Calculated properties

r²SCAN+rVV10 run on a-C:H network whose H atomic fraction is 36% (represented by C₉₆H₅₄), one Xe atom (remark: not checked against measurements; the glass is a bond-switching model; in some cells the gas is partly an ion, which semilocal DFT favours) finished: barrier to permeation (highest point of the easiest path through the glass, relative to the free gas, median over 5 cells) = 4.22 eV, barrier to permeation with zero-point energy (highest point of the easiest path through the glass, relative to the free gas, median over 5 cells) = 4.24 eV, barrier to diffusion (highest point of the easiest path through the glass, relative to the lowest site, median over 5 cells) = 4.01 eV, barrier to diffusion with zero-point energy (highest point of the easiest path through the glass, relative to the lowest site, median over 5 cells) = 4.01 eV
r²SCAN on r²SCAN+rVV10 geometries run on H/Si(100)-(2×1) (1 ML, one H per dimer atom), C atom (in C4F5; bonded to 2 F and C; 2.6 Å above the adsorbate-free surface's top heavy atom) of reacted hexafluorobutadiene (split into C4F5 (on Si) and F (on Si)), adsorbate coverage of 0.85 per nm² (remark: other products may be lower) finished: Bader charge of C (ground state) = 0.98 e
r²SCAN+rVV10 run on AlEt3 adsorbed on bare Ru(0001), associative (non-dissociative) adsorption at 0.99 nm⁻² (remark: partly dissociated, with a bond stretched by over 18%) finished: net Bader charge on the adsorbate = 0.53 e, work function change on adsorption = -1.06 eV
LAK on r²SCAN geometries run on amorphous In-Ga mixed oxide with a molar In-to-Ga ratio of 3:1, O atom (bonded to 3 In and 1 Ga; 2.99 Å from the defect) at an O vacancy (charge +2; the missing O was bonded to 3 In and 1 Ga; nearest metals In at 2.2 Å, Ga at 2.3 Å, In at 2.3 Å, In at 2.8 Å and Ga at 3.1 Å) (remark: such values missed their lab check; a learned potential made the glass) finished: quadrupole coupling C_Q of ¹⁷O = 2.89 MHz